Computed values

Calculations on a sheet of Sb2SeTe2 (+3% biaxial strain in its plane) with PBEsol (remark: doubtful) yield an electron affinity of 4.6 eV.